DFT results

## Ni3MoP2 in Pmc21
r2SCAN results
minimum Ni–P interatomic distance: 2.14 angstrom
minimum Mo–P interatomic distance: 2.39 angstrom